harmonic transition-state theory on r2SCAN+rVV10//rev-vdW-DF2 run on the reaction O2* → 2 O* on Ru(10-15) precovered with 1.2 dmbd per nm², 1.69 nm² cell, dmbd: 2,3-dimethylbutadiene (remark: the same calculation in rev-vdW-DF2 missed its lab check on clean surfaces' barriers) finished: lg(k_rev/s⁻¹) at 300 °C, site-normalised, unit coverages = -21.4
ωB97M-V//ωB97X-D3(BJ) run on the gas-phase dissociative ionization e⁻ + SnCl3(hfac) → SnCl3 + hfac⁺ (rearranged) + 2 e⁻, hfac: hexafluoroacetylacetonato (remark: not checked against measurements) finished: Eth (thermochemical, 0 K) = 13.01 eV
HSE06 ΔSCF on r2SCAN geometries run on amorphous In-Ga-Zn-O (In:Ga:Zn = 5:1:6), nearest metal to an H on metal at interstitial H (charge -1) (remark: not checked against measurements; a learned potential made the glass; without the cell's charged background, about 0.2 eV higher per unit of positive charge; some sites include a lasting rearrangement of the glass; most sites probably have a lower form) finished: In 3d BE shift vs. the defect-free film's In mean (average of 9 In sites) = -0.16 eV, lowest In 3d binding energy shift among 9 In sites with respect to the In average in the defect-free film = -0.60 eV, highest indium 3d binding-energy shift among the 9 sites occupied by indium, with that element's mean in the defect-free film taken as zero = 0.19 eV, Zn 2p BE shift vs. the defect-free film's Zn mean (average of 18 Zn sites) = 0.09 eV, lowest Zn 2p binding energy shift among 18 Zn sites with respect to the Zn average in the defect-free film = -0.33 eV, highest zinc 2p binding-energy shift among the 18 sites occupied by zinc, with that element's mean in the defect-free film taken as zero = 0.73 eV
transition-state theory on RPBE-D3(0) on r2SCAN+rVV10 geometries run on single He atom on a pristine freestanding 1H-MoTe₂ monolayer (remark: not checked against measurements; rough, by a factor of ten or more; no tunnelling) finished: log10 of the crossing frequency in s⁻¹ through a single pore from the gas at 1 bar, 25 °C = -58.3, log10 of the crossing frequency in s⁻¹ through a single pore from the gas at 1 bar, 400 °C = -22.0
RPBE//r2SCAN+rVV10 run on hydroxylated monoclinic HfO2(-111), with 2.3 terminal OH and 2.3 bridging OH per nm², reaction O-H* + O-SiH2(NEt2)* → (O)2SiH2* + HNEt2 (later ligand exchange; following O-H* + SiH2(NEt2)2 → O-SiH2(NEt2)* + HNEt2; the grafted Si is bonded to one O of the surface), 1.31 nm² cell (remark: not checked against measurements) finished: reaction energy at the most stable site found, to the separated products = -0.79 eV
HSE06 ΔSCF on r2SCAN geometries run on 4H-SiC, Auᵢ center, 4H polytype, charge +1, on the Si site with 4 C at 1.89 to 1.90 Å, atom: Au with 4 C at 2.05 to 2.44 Å and 1 Si at 2.27 Å, part of the defect (remark: such values missed their lab check, which had only other elements; the frozen core may make Au's shifts too large) finished: Au 4f core-level shift with respect to Au_Si in the -3 charge state = 2.89 eV
harmonic transition-state theory on RPBE//rev-vdW-DF2 run on Mo(C₆H₆)(CO)₃* → Mo(CO)₃* + C₆H₆* on NH-precovered Mo(110) (9.1 NH/nm²), supercell area of 1.75 nm² (remark: counts from the reactant's rearranged layer; the top may be too high, as its layer is in a higher form than the reactant's; only an estimate, as no saddle converged; may be too fast, as any rise to the separated fragments isn't counted) finished: log10 γ (reaction probability per gas-phase collision with the surface, no blocking by the layer, 300 °C) = -16.3
optB88-vdW//rev-vdW-DF2 run on the reaction CHCHCCHCHCHCC* → CHCCHCHCHCC* + CH* on Rh(100) (remark: the same calculation in rev-vdW-DF2 missed its lab check) finished: activation energy from the adsorbed reactant = 1.30 eV
transition-state theory on PBEsol run on one Zn atom adsorbed on Si(111) with each topmost Si atom capped by a single F (remark: the same calculation in r2SCAN+rVV10 missed its lab check on barriers; an idealized termination; the prefactor is assumed, and may be tenfold off; only a scale, as the barrier is under 3 kT) finished: site-to-site jump frequency per path along the easiest direction at 25 °C = 4.2e+12 s⁻¹, site-to-site jump frequency per path along the easiest direction at 100 °C = 5.7e+12 s⁻¹, site-to-site jump frequency per path along the easiest direction at 250 °C = 8.7e+12 s⁻¹, site-to-site jump frequency per path along the easiest direction at 400 °C = 1.2e+13 s⁻¹
B3LYP-D4/C-PCM run on TS1 for Ge–O bond cleavage in Ge(OH)₃-OGe(OH)₃ (GeO₂ cluster model) by aqueous OH⁻, 4 further explicit waters, etchant at 1 mol/L, associative path; at this point: Ge-O forms and H transfer finished: d(Ge–O) for the bond to the leaving group = 1.811 Å, imaginary frequency magnitude = 754 cm⁻¹, d(Ge–O) of the forming bond = 2.058 Å, attack angle relative to the bond to the leaving group = 88 degrees
optB86b-vdW on r2SCAN geometries run on AlOs (space group Pm3̄m), vacancy-mediated In diffusion, Os sublattice, paired with V_Os, rich limits at the elemental references or the onset of spontaneous vacancy formation, other compounds not considered (remark: the same calculation in r2SCAN missed its lab check; an upper bound; diffusion in real samples may be far faster) finished: activation energy of diffusion with equilibrium vacancies, Os-rich = 4.08 eV, activation energy of diffusion with equilibrium vacancies, Al-rich = 3.34 eV
r2SCAN+rVV10 run on clean a-Al₂O₃ slab, surface Al atom (bonded to 3 O, and to C of the adsorbate; 0.2 Å below the adsorbate-free surface's top heavy atom) beside reacted GaMe3 (split into C2H6Ga (on O) and CH3 (on Al)), 0.90 nm⁻² coverage (remark: one small patch, and a learned potential made the glass; other products may be lower) finished: shortest Al–O bond = 1.72 Å, max. Al-O bond distance = 1.83 Å, Al(surface)-C(adsorbate) bond distance = 1.95 Å
HSE06 on r2SCAN+rVV10 geometries run on 1L AgBiP₂S₆ (CuInP₂S₆ prototype), relaxed from a polar start, dipole up (remark: not checked against measurements; it has no polar well) finished: calculated VBM–CBM gap = 2.79 eV
hybrid DFT (HSE06) run on wurtzite AlN (space group P63mc), C on N's site next to Ga on Al's site, charge +1, spin 1, about C1 symmetry, nucleus: N with 3 Al at 1.89 to 1.90 Å and 1 Ga at 1.94 Å, 3.11 Å from the atom with the most spin finished: ¹⁴N HFC principal value Aii (lowest in magnitude) = -0.15 MHz, intermediate-magnitude principal value of the ¹⁴N hyperfine tensor = -0.20 MHz, ¹⁴N HFC tensor principal value of greatest magnitude = 6.40 MHz, core-polarization correction to the ¹⁴N Fermi-contact hyperfine coupling = -2.10 MHz
DD-PBE0 on r2SCAN+rVV10 geometries run on perovskite KTaO₃:Nb (6 Nb_Ta per 8 f.u.), one SQS realization, zero-stress geometry, s.g. Cm (remark: not checked against measurements; one mode may be slightly unstable) finished: calculated VBM–CBM gap = 3.63 eV
optB86b-vdW on r2SCAN geometries run on Ta (space group Im-3m), La on Ta's site (remark: not checked against measurements) finished: solution energy of La relative to bulk La = 2.25 eV
dielectric-dependent range-separated hybrid r2SCAN run on substitutional As on the Sn site in freestanding 1T-SnSe₂ monolayer (remark: such values missed their lab check) finished: (0/+) charge transition level above the VBM = 0.70 eV, (0/+) charge transition level below the CBM = 1.67 eV, Fermi-level position of the +1/0 charge-state transition, with the vacuum level as zero = -6.35 eV, (-/0) charge transition level above the VBM = 1.32 eV, (-/0) charge transition level below the CBM = 1.04 eV, Fermi-level position of the 0/-1 charge-state transition, with the vacuum level as zero = -5.73 eV
HSE06-D3(BJ)//r2SCAN+rVV10 run on α-AlF₃(011̄2) at its fivefold-coordinated site, ligand transfer F* + SiCl4 → Cl* + SiFCl3, which hands Cl to a top Al atom (originally bonded to 5 F; already with 1 Cl in place of as many F), 1.92 nm² supercell (remark: not checked against measurements) finished: E_ads of the reactant prior to reaction (more negative = stronger binding) = -0.65 eV
r2SCAN + harmonic transition-state theory run on added hydrogen atom in amorphous W₄N, avg. over cells, w/o tunneling (remark: not checked against measurements; for H in metallic glasses such barriers are mostly above the measured ones; a learned potential made the glass; may be off by several orders of magnitude) finished: lg(D/(m²·s⁻¹)) at 25 °C = -23.1, lg(D/(m²·s⁻¹)) at 100 °C = -19.7, lg(D/(m²·s⁻¹)) at 400 °C = -13.8
r2SCAN-D4/SMD//B3LYP-D4 run on the aqueous cleavage of the Si-N bond of SiF3-NHSi(OH)3 (a cluster model of silicon nitride) by F⁻, 3 further explicit waters, etchant at 1 mol/L, associative path (remark: this method missed its lab check; ωB97M-V's Si-N barriers are far below those from measured etch rates) finished: Gibbs free energy barrier at 25 °C (largest rise from the reactants or any preceding minimum) = 36.3 kJ mol⁻¹, log₁₀(k_TST/s⁻¹) per bond (25 °C, [etchant] = 1 M) = 6.4
DFT (r2SCAN) run on HfN (space group Fm3̄m), bound Br–vacancy pair, with the vacancy on the N site,, 6 Hf and 12 N around the bromine atom finished: energy quantum of the softest of the three localised bromine vibrations with the host held fixed = 32 meV, second-lowest of the three local vibrational mode energies of Br (host atoms fixed) = 32 meV, highest of the three localised-mode energies of bromine (frozen host) = 32 meV
r2SCAN+rVV10 run on wurtzite GaN with As on 4.17% of the anion sites, stress-free, Ga48N46As2 cell finished: theoretical density = 6.143 g/cc, effective polar-mode frequency perpendicular to the c-axis = 542 cm⁻¹, effective polar optical phonon frequency parallel to the c axis = 511 cm⁻¹
DD-PBE0 on HSE06 geometries run on Ge-I, Tiᵢ center, at the measured lattice, charge +1, spin 3/2, about Td symmetry, nucleus: Ti with 10 Ge at 2.57 to 2.88 Å, part of the defect and with the most spin finished: net unpaired spin inside the atomic Voronoi polyhedron = 1.667 electrons
DFT (r2SCAN) run on amorphous In-Ga-Zn-O (In:Ga:Zn = 1:1:2), O atom (bonded to 2 In and 1 Zn; 3.84 Å from the defect) at an O vacancy (charge +2; the missing O was bonded to 2 In and 2 Zn; nearest metals Zn at 2.3 Å, In at 2.3 Å, In at 2.3 Å, Zn at 2.8 Å and Zn at 3.2 Å) (remark: such values missed their lab check; a learned potential made the glass) finished: ¹⁷O quadrupolar coupling constant C_Q = 5.61 MHz, EFG asymmetry parameter η = 0.36
hybrid DFT (HSE06) run on diamond (C), (N_C–Al_C) defect complex, charge -1, spin 1/2, about Cs symmetry, nucleus: C with 4 C at 1.53 to 1.55 Å, 2.35 Å from the atom with the most spin, mean of 2 alike finished: ¹³C isotropic hyperfine parameter a_iso = 40.0 MHz, dipolar ¹³C hyperfine coupling constant T (A∥ = a_iso + 2T) = 3.00 MHz, net unpaired spin inside the atomic Voronoi polyhedron = 0.030 electrons, spin-up minus spin-down s occupation in the atom's PAW sphere = 0.006 electrons, net p-electron spin within the atom's projector augmented-wave sphere = 0.014 electrons
r2SCAN+rVV10 run on Si₀.₅Ge₀.₅(100)(2×1) with two H per dimer (one on each atom), etch step H(g) → H (on the site's neighbour Si), with the surface's Si-Si parted (the first reaction of H• near the Ge-Si back bond of (*Ge)(*Si)(*SiH)GeH), near the site: one Si that starts bonded to Si at 2.34, Si at 2.36, Si at 2.39 and Ge at 2.40 Å, 1.22 nm² cell (remark: not checked against measurements; one random arrangement of the alloy) finished: product energy relative to the separated reactants = -1.00 eV
hybrid DFT (HSE06) run on wurtzite GaN (space group P6₃mc), (S_N–Li_Ga) defect complex, charge +1, spin 1, about Cs symmetry, nucleus: S with 3 Ga at 2.26 to 2.29 Å and 1 Li at 2.29 Å, part of the defect, 3.13 Å from the atom with the most spin (remark: the isotropic part lacks core polarization) finished: ³³S hfcc a_iso = 16.1 MHz, uniaxial hyperfine constant (A∥ − a)/2 of sulfur-33 = 2.99 MHz
HISS run on β-Si₃N₄, Tc_Si center, net magnetization 2 μB (q = +1), 1 μB (q = 0) (remark: such values missed their lab check) finished: FWHM at 0 K of the luminescence from electron capture by a centre of charge +1 = 0.54 eV, emission FWHM at 0 K for hole capture in charge state 0 = 0.53 eV
r2SCAN-D4/SMD//B3LYP-D4 run on silicon nitride wet-etch step in which aqueous F⁻ with NH₄⁺ breaks the Si-N bond of the model cluster Si(NH₂)(OH)₂-N(SiH₃)₂, 3 additional explicit water molecules, 1 M preassociated etchant, alternative associative pathway, not the lowest path found (remark: this method missed its lab check; ωB97M-V's Si-N barriers are far below those from measured etch rates) finished: Gibbs free energy barrier at 25 °C (largest rise from the reactants or any preceding minimum) = 54.1 kJ mol⁻¹
LAK on r2SCAN geometries run on amorphous Ga-Zn oxide (Ga:Zn = 5:1), O atom (bonded to 2 Ga and 1 Zn; 2.90 Å from the defect) at an O vacancy holding one H (charge +1; as H on metal; the missing O was bonded to 3 Ga; nearest metals Ga at 1.8 Å, Ga at 2.3 Å, Ga at 3.1 Å, Zn at 3.1 Å and Ga at 3.5 Å) (remark: such values missed their lab check; a learned potential made the glass) finished: ¹⁷O quadrupolar coupling constant C_Q = 4.83 MHz
DFT (r2SCAN) run on Ge_i in amorphous Ru₅₀Ti₅₀, largest interstitial voids as initial sites, relaxed, arithmetic mean over sites (remark: this method missed its lab check; a learned potential made the glass; single hops understate the barrier to diffusion) finished: energy barrier of the most facile single hop = 1.02 eV
PBEsol ΔSCF on r2SCAN+rVV10 geometries run on hydroxyl-covered β-Ga₂O₃(010) slab with 5.8 terminal and 5.8 bridging OH per nm² of surface, Ga atom (in C2H6GaO; bonded to O and C, and to 2 O of the surface) of the adsorbed product of the step O-GaEt2* + H2O → O-GaEt(OH)* + C2H6 (earlier: GaEt3 binds at O-H and loses Et as C2H6), 0.73 nm⁻² coverage (remark: not checked against measurements; the product may have lower forms) finished: ΔBE Ga 2p3/2 vs. isolated GaEt3 molecule (Ga bonded to 3 C) = -0.03 eV